First-principles data

low-density amorphous InGaZnO4 (4.75 g/cm³) with an O vacancy, 168-atom supercell, sample 8, EF at the CBM, referenced to ½O2 / HSE (remark: a learned potential made the glass; not checked against measurements) / E_form (q = 0, most stable site) 2.49 eV